First-principles data

SiGe (I-4m2) was studied in r²SCAN, where its mean atomic volume equals 16.9 Å3/atom.
In3NP2 (P3m1) was studied in PET-MAD-S 1.6 (machine-learned potential), where its elastic constant C44 equals 28.97 GPa, its Hill-averaged Poisson ratio equals 0.312, its calculated Vickers hardness (empirical relation) equals 5.150 GPa, its longitudinal wave speed cL in a polycrystal equals 4.871 km s⁻¹, its S-wave velocity of the polycrystalline material equals 2.544 km s⁻¹ and its θD from the mean sound velocity equals 302.0 K.
Within GGA-PBE, a sheet of GeS (-3% biaxial strain in its plane) is found to have an average nearest-neighbor distance ⟨dNN⟩ of 2.431 Å, a height difference Δz between the highest and lowest atoms of 2.576 Å, a minimum distance from Ge to its nearest neighbors of 2.431 Å and a maximum first-shell bond length around germanium of 2.442 Å.
tetragonal Ba3HfO7Ti (I4mm) was studied in GGA-PBEsol, where its ΔHf equals -3.24 eV atom⁻¹.